Calculated properties

trigonal Zn3Se2Te [P3m1] | PET-MAD-S 1.6 (machine-learned potential) | lowest q = 0 optical phonon frequency ν_opt (minus sign if imaginary) 30.14 cm-1
corundum-type In2O3 [R-3c], +2.4% biaxial strain in the (0001) plane | HSE06@PBE | theoretical E_gap 2.09 eV; vs measured: unstrained In2O3 (corundum type, R-3c): band gap = 3.0 eV (approximate)
tetragonal AlHfC2 [P4/mmm] | GGA-PBEsol | cell volume per atom 11.3 Å3/atom
MgZnO2 [P3m1], +1.5% biaxial strain in the (0001) plane | rigid-ion Morse (force field) | cell volume per atom 11.9 Å3/atom
orthorhombic SnSiO4 [Cmmm], +2.4% equibiaxial strain in (010), other strain components zero | RPBE | lowest q = 0 optical phonon frequency ν_opt (minus sign if imaginary) 141.3 cm-1
orthorhombic Pd2CsF5 [Imma] | GGA-PBE | DOS near EF (about ±0.4 eV) 0.553 states/eV per atom
Sb2SeTe2, nanosheet, under an in-plane biaxial strain of +3% | PBE+D3 (remark: doubtful) | ionization potential (IP) 5.69 eV
SnSi7 [Pm] | GGA-PBEsol | Debye temperature from elastic constants 482.4 K